Calculations on a copper atom occupying a boron lattice site in c-BAs (charge -2, atom: B with 4 As at 2.05 to 2.08 Å, 3.4 Å from the defect) with HSE06 ΔSCF on r2SCAN geometries (remark: such values missed their lab check, which had only other elements; one k-point can split like atoms by about 0.3 eV) yield a core-level B 1s binding-energy shift (relative to the perfect crystal) of -0.90 eV.
Calculations on a defect pair of a beryllium atom occupying a gallium lattice site and a magnesium atom occupying a gallium lattice site in wurtzite GaN (#186) (charge -1, spin 1/2, about C1 symmetry, nucleus: Ga with 4 N at 1.94 to 1.96 Å, 3.43 Å from the atom with the most spin) with PBEsol on HSE06 geometries yield a quadrupole coupling eQVzz/h of ⁶⁹Ga of -8.65 MHz and a net spin on the atom (in its Voronoi cell) of -0.001 electrons.
Calculations on the B-F pair, with B interstitial and F substituting off-center for Mo, in Mo (#229) (108-site supercell, 1.47 Å apart, sharing no host neighbours, B beside 5 Mo, F beside 5 Mo) with RPBE on rescaled r2SCAN geometries (remark: not checked against measurements; may include binding to the vacancy beside F; the interaction reaches far, so further shells and periodic images may matter) yield a binding energy (positive if they attract) of 1.622 eV.
Calculations on a lone Au adatom on biaxially stretched single-layer MoS₂ (3% tensile strain) with DFT (PBEsol) (remark: the same calculation in r2SCAN+rVV10 missed its lab check on barriers) yield a hopping diffusion barrier in the easiest direction of 0.040 eV.
With r2SCAN ΔSCF on r2SCAN+rVV10 geometries, we obtain for a C atom (in C4O4W; bonded to O and W) of the adsorbed product of the step W(CO)5* → W(CO)4* + CO* (earlier: W(CO)6 dissociates at its bond to CO) on bare (110)-oriented tantalum surface (coverage 0.81 per nm²) (remark: its lab check passed, but had no case like this; the product may have lower forms) a core-level C 1s binding energy (from the Fermi level, calibrated to one measured line) of 285.44 eV.
With HSE06 on r2SCAN geometries, we obtain for a Ga atom (bonded to 4 O; 3.96 Å from the defect) at an O vacancy (charge 0; the missing O was bonded to 1 In, 1 Ga and 1 Zn; nearest metals Ga at 1.7 Å, Zn at 1.7 Å, In at 2.9 Å, Ga at 3.1 Å and Ga at 3.2 Å) in amorphous indium gallium zinc oxide with an atomic ratio of In:Ga:Zn = 1:2:1 (remark: such values missed their lab check; a learned potential made the glass; includes a lasting rearrangement of the glass; the sign means little, as η is near 1) a quadrupole coupling C_Q of ⁷¹Ga of -10.7 MHz.
Calculations on the reaction In-O + H2 → In-H + H-O of one molecule with one In-O bond in vitreous In₂O₃ (at one 2.24 Å bond picked as typical, with the attacked In bonded to 6 O, and the leaving O to 4 In at angles of 97°, 99° and 111° to the bond) with transition-state theory on r2SCAN+rVV10 (remark: not checked against measurements; a learned potential made the glass; may be several orders of magnitude too high; the search is unsure in glasses with a metal; reducing the cations instead may be far more favourable; no tunnelling or back reaction) yield a log10 of the rate constant in s⁻¹ (once the molecule is beside the bond, 25 °C) of 7.0 and a log10 of the rate per bond in s⁻¹ (in equilibrium with the gas at 1 bar, 25 °C) of -25.1.
Calculations on Ge on Al's site at the threading screw (c-type) dislocation in AlN (P63mc) (Burgers vector [0001], line along [0001], lowest core structure found, one defect per 10.0 Å of line) with HSE06 on r2SCAN geometries (remark: not checked against measurements) yield a most stable charge state (at the core, Fermi level at mid-gap) of 1 e, a most stable charge state (in the bulk, Fermi level at mid-gap) of 1 e, a transition level above the bulk valence band (+1/-1, at the core) of 2.88 eV and a transition level above the bulk valence band (+1/-1, in the bulk) of 4.76 eV.